{"formula": "InGaZnO₄", "sg": "P2/m", "case": "Zn-on-Ga antisite, Ga and Zn ordered in rows, charge +1, spin 1, about Cs symmetry, nucleus: Zn with 5 O at 1.93 to 2.18 Å, part of the defect, 2.07 Å from the atom with the most spin", "xc": "HSE06 hybrid DFT", "remark": "the isotropic part lacks core polarization", "⁶⁷Zn A-tensor principal value closest to zero [MHz]": -12.2, "principal component of A(⁶⁷Zn) with the second-largest absolute value [MHz]": -13.6, "⁶⁷Zn A-tensor principal value (largest by magnitude) [MHz]": -13.7}
{"formula": "wurtzite ZnO", "sg": "P6₃mc", "case": "complex formed by a Zn monovacancy and Sn incorporated on the Zn sublattice, charge +2, spin 1, about Cs symmetry, nucleus: Zn with 4 O at 1.94 to 2.00 Å, 2.0 Å from the atom with the most spin, mean of 2 alike", "xc": "HSE06 hybrid DFT", "remark": "the isotropic part lacks core polarization", "⁶⁷Zn A-tensor principal value closest to zero [MHz]": -8.43, "principal component of A(⁶⁷Zn) with the second-largest absolute value [MHz]": -9.15, "⁶⁷Zn A-tensor principal value (largest by magnitude) [MHz]": -11.6}
{"formula": "diamond cubic Si", "sg": "Fd-3m", "case": "Zn on Si's site next to interstitial Fe, charge -1, spin 3/2, about C3v symmetry, nucleus: Zn with 4 Si at 2.29 to 2.42 Å and 1 Fe at 2.46 Å, part of the defect, 2.46 Å from the atom with the most spin", "xc": "HSE06 hybrid DFT", "remark": "the isotropic part lacks core polarization", "⁶⁷Zn A-tensor principal value closest to zero [MHz]": -3.01, "principal component of A(⁶⁷Zn) with the second-largest absolute value [MHz]": -3.01, "⁶⁷Zn A-tensor principal value (largest by magnitude) [MHz]": -4.30}